Simulation summary

Sn3GeS8 (R-3m, No. 166) | HSE | calculated smallest direct band-gap energy E_g,dir: 1.75 eV
orthorhombic CaZrO3 (Pnma) | HSE | calculated smallest direct band-gap energy E_g,dir: 5.64 eV
KGdC2O6 (R-3, No. 148) | HSE | calculated smallest direct band-gap energy E_g,dir: 6.17 eV
NbMg2N3 (P21/c, No. 14) | HSE | calculated smallest direct band-gap energy E_g,dir: 2.22 eV | calculated fundamental gap including spin–orbit effects: 2.22 eV
ZnTl2Cl4 (Pnma, No. 62) | HSE | calculated smallest direct band-gap energy E_g,dir: 5.05 eV | calculated fundamental gap including spin–orbit effects: 4.70 eV
Na2ZnB2O5 (C2/c) | HSE | calculated smallest direct band-gap energy E_g,dir: 5.54 eV
GaNb3O6 (P6322) | r²SCAN | calculated smallest direct band-gap energy E_g,dir: 1.63 eV
Al5Co3O12 (R3, No. 146) | HSE | calculated smallest direct band-gap energy E_g,dir: 4.19 eV